formula & space group & functional & result \\
\hline
orthorhombic SnSrS$_2$ & Pmn2$_1$ & r2SCAN + spin-orbit coupling & SOC-induced valence-band spin splitting 2 meV; spin-splitting energy ΔE (CB) 59 meV \\
rhombohedral TiSrO$_3$ & R$\bar{3}$c & r2SCAN + spin-orbit coupling & SOC-induced valence-band spin splitting 0.00 meV; valence-band spin-splitting coefficient α 0.00 eV Å; spin-splitting energy ΔE (CB) 0.00 meV; spin-splitting coefficient α for conduction electrons 0.00 eV Å \\
C13H13AgN4O3S & P-1 & r2SCAN + spin-orbit coupling & SOC-induced valence-band spin splitting 0.00 meV; valence-band spin-splitting coefficient α 0.00 eV Å; spin-splitting energy ΔE (CB) 0.00 meV; spin-splitting coefficient α for conduction electrons 0.00 eV Å \\
Na5VO5 & Pbcm & r2SCAN + spin-orbit coupling & SOC-induced valence-band spin splitting 0.00 meV; valence-band spin-splitting coefficient α 0.00 eV Å; spin-splitting energy ΔE (CB) 0.00 meV; spin-splitting coefficient α for conduction electrons 0.00 eV Å \\
monoclinic SiO$_2$ & Cm & r2SCAN + spin-orbit coupling & SOC-induced valence-band spin splitting 0.00 meV; spin-splitting energy ΔE (CB) 0.00 meV \\
orthorhombic CdAgNaCl$_4$ & Imma & r2SCAN + spin-orbit coupling & SOC-induced valence-band spin splitting 0.00 meV; valence-band spin-splitting coefficient α 0.00 eV Å; spin-splitting energy ΔE (CB) 0.00 meV; spin-splitting coefficient α for conduction electrons 0.00 eV Å \\
rhombohedral TaFrF$_6$ & R$\bar{3}$ & r2SCAN + spin-orbit coupling & SOC-induced valence-band spin splitting 0.00 meV; valence-band spin-splitting coefficient α 0.00 eV Å; CB split-off energy 0.48 eV; spin-splitting energy ΔE (CB) 0.00 meV; spin-splitting coefficient α for conduction electrons 0.00 eV Å \\
cubic HgBaKAs & F$\bar{4}$3m & r2SCAN + spin-orbit coupling & SOC-induced valence-band spin splitting 6 meV; valence-band spin-splitting coefficient α 0.23 eV Å; spin-splitting energy ΔE (CB) 9 meV \\
monoclinic C$_{10}$H$_8$Cl$_2$HgN$_2$S$_2$ & C2/c & r2SCAN + spin-orbit coupling & SOC-induced valence-band spin splitting 0.00 meV; valence-band spin-splitting coefficient α 0.00 eV Å; spin-splitting energy ΔE (CB) 0.00 meV; spin-splitting coefficient α for conduction electrons 0.00 eV Å \\
C12H8FeN2 & P21/m & r2SCAN + spin-orbit coupling & SOC-induced valence-band spin splitting 0.00 meV; valence-band spin-splitting coefficient α 0.00 eV Å; spin-splitting energy ΔE (CB) 0.00 meV; spin-splitting coefficient α for conduction electrons 0.00 eV Å \\
orthorhombic AgLaBaS$_3$ & Cmcm & r2SCAN + spin-orbit coupling & SOC-induced valence-band spin splitting 0.00 meV; valence-band spin-splitting coefficient α 0.00 eV Å; spin-splitting energy ΔE (CB) 0.00 meV; spin-splitting coefficient α for conduction electrons 0.00 eV Å \\
orthorhombic ScAgSrTe$_3$ & Pnma & r2SCAN + spin-orbit coupling & SOC-induced valence-band spin splitting 0.00 meV; valence-band spin-splitting coefficient α 0.00 eV Å; spin-splitting energy ΔE (CB) 0.00 meV; spin-splitting coefficient α for conduction electrons 0.00 eV Å \\
K2Ir(NH3)Cl5 & Pnma & r2SCAN + spin-orbit coupling & SOC-induced valence-band spin splitting 0.00 meV; valence-band spin-splitting coefficient α 0.00 eV Å; spin-splitting energy ΔE (CB) 0.00 meV; spin-splitting coefficient α for conduction electrons 0.00 eV Å \\
tetragonal CaNa$_2$F$_4$ & I4$_1$/amd & r2SCAN + spin-orbit coupling & SOC-induced valence-band spin splitting 0.00 meV; valence-band spin-splitting coefficient α 0.00 eV Å; spin-splitting energy ΔE (CB) 0.00 meV; spin-splitting coefficient α for conduction electrons 0.00 eV Å \\
NaLiSnF6 & P-31c & r2SCAN + spin-orbit coupling & SOC-induced valence-band spin splitting 0.00 meV; valence-band spin-splitting coefficient α 0.00 eV Å; spin-splitting energy ΔE (CB) 0.00 meV; spin-splitting coefficient α for conduction electrons 0.00 eV Å \\
orthorhombic Ag$_2$CsSbSe$_4$ & I222 & r2SCAN + spin-orbit coupling & SOC-induced valence-band spin splitting 0.00 meV; valence-band spin-splitting coefficient α 0.09 eV Å; spin-splitting energy ΔE (CB) 0.00 meV; spin-splitting coefficient α for conduction electrons 0.09 eV Å \\
triclinic C$_{13}$H$_8$Br$_2$ClN$_3$O$_2$ & P$\bar{1}$ & r2SCAN + spin-orbit coupling & SOC-induced valence-band spin splitting 0.00 meV; valence-band spin-splitting coefficient α 0.00 eV Å; spin-splitting energy ΔE (CB) 0.00 meV; spin-splitting coefficient α for conduction electrons 0.00 eV Å \\
orthorhombic RhBiO$_3$ & Cmcm & r2SCAN + spin-orbit coupling & SOC-induced valence-band spin splitting 0.00 meV; valence-band spin-splitting coefficient α 0.00 eV Å; spin-splitting energy ΔE (CB) 0.00 meV; spin-splitting coefficient α for conduction electrons 0.00 eV Å \\
MgIn2F4 & I4/mmm & r2SCAN + spin-orbit coupling & SOC-induced valence-band spin splitting 0.00 meV; valence-band spin-splitting coefficient α 0.00 eV Å; spin-splitting energy ΔE (CB) 0.00 meV; spin-splitting coefficient α for conduction electrons 0.00 eV Å \\
monoclinic Na$_3$YP$_2$O$_8$ & C2/m & r2SCAN + spin-orbit coupling & SOC-induced valence-band spin splitting 0.00 meV; valence-band spin-splitting coefficient α 0.00 eV Å; spin-splitting energy ΔE (CB) 0.00 meV; spin-splitting coefficient α for conduction electrons 0.00 eV Å \\
rossite CaV$_2$O$_6$·4H$_2$O & - & r2SCAN + spin-orbit coupling & SOC-induced valence-band spin splitting 0.00 meV; valence-band spin-splitting coefficient α 0.00 eV Å; spin-splitting energy ΔE (CB) 0.00 meV; spin-splitting coefficient α for conduction electrons 0.00 eV Å \\
orthorhombic MgK$_2$Br$_3$F & Immm & r2SCAN + spin-orbit coupling & SOC-induced valence-band spin splitting 0.00 meV; valence-band spin-splitting coefficient α 0.00 eV Å; spin-splitting energy ΔE (CB) 0.00 meV; spin-splitting coefficient α for conduction electrons 0.00 eV Å \\
monoclinic RbKN$_2$H$_4$ & Pm & r2SCAN + spin-orbit coupling & SOC-induced valence-band spin splitting 0.00 meV; spin-splitting energy ΔE (CB) 0.00 meV \\
Fr(NH3)2NH2 & C2221 & r2SCAN + spin-orbit coupling & SOC-induced valence-band spin splitting 2 meV; spin-splitting energy ΔE (CB) 0.00 meV \\
rhombohedral YAgNa$_2$Cl$_6$ & R3 & r2SCAN + spin-orbit coupling & SOC-induced valence-band spin splitting 15 meV; spin-splitting energy ΔE (CB) 0.00 meV \\
monoclinic AlSc$_2$Na$_3$Se$_6$ & C2/m & r2SCAN + spin-orbit coupling & SOC-induced valence-band spin splitting 0.00 meV; valence-band spin-splitting coefficient α 0.00 eV Å; spin-splitting energy ΔE (CB) 0.00 meV; spin-splitting coefficient α for conduction electrons 0.00 eV Å \\
C16H14BrNO4 & P21 & r2SCAN + spin-orbit coupling & SOC-induced valence-band spin splitting 5 meV; spin-splitting energy ΔE (CB) 0.00 meV \\
monoclinic PdSr$_3$Si$_2$ & P2$_1$/c & r2SCAN + spin-orbit coupling & SOC-induced valence-band spin splitting 0.00 meV; valence-band spin-splitting coefficient α 0.00 eV Å; spin-splitting energy ΔE (CB) 0.00 meV; spin-splitting coefficient α for conduction electrons 0.00 eV Å \\
triclinic AlAgSi$_3$O$_8$ & P$\bar{1}$ & r2SCAN + spin-orbit coupling & SOC-induced valence-band spin splitting 0.00 meV; valence-band spin-splitting coefficient α 0.00 eV Å; spin-splitting energy ΔE (CB) 0.00 meV; spin-splitting coefficient α for conduction electrons 0.00 eV Å \\
monoclinic C$_{11}$H$_{15}$ClN$_2$O$_2$ & P2$_1$/m & r2SCAN + spin-orbit coupling & SOC-induced valence-band spin splitting 0.00 meV; valence-band spin-splitting coefficient α 0.00 eV Å; spin-splitting energy ΔE (CB) 0.00 meV; spin-splitting coefficient α for conduction electrons 0.00 eV Å \\
C4H8BrNO2 & P212121 & r2SCAN + spin-orbit coupling & SOC-induced valence-band spin splitting 28 meV; valence-band spin-splitting coefficient α 0.17 eV Å; spin-splitting energy ΔE (CB) 0.00 meV \\
hexagonal Yb$_4$OCl$_6$ & P6$_3$mc & r2SCAN + spin-orbit coupling & SOC-induced valence-band spin splitting 0.00 meV; spin-splitting energy ΔE (CB) 0.00 meV \\